DFT results

WC predicts that cubic Cs$_{2}$KCoC$_{6}$N$_{6}$ [Fm$\bar{3}$m, #225] (remark: doubtful) has a hole conductivity effective mass (directional harmonic mean) of 7.377 mₑ. LDA gives monoclinic C$_{4}$H$_{12}$Cl$_{2}$PtS$_{2}$ [P2$_{1}$/c, #14] (P = 1.5 GPa) (remark: doubtful) a hole conductivity effective mass (directional harmonic mean) of 6.835 mₑ. r2SCAN predicts that ZnTiO3 [Pnma] has a hole conductivity effective mass (directional harmonic mean) of 0.805 mₑ and a median energy of optical excitations of 5.818 eV. vdW-DF2 predicts that rhombohedral aluminum gallium sulfide AlGaS$_{3}$ [R3m, #160] (remark: doubtful) has a hole conductivity effective mass (directional harmonic mean) of 0.600 mₑ.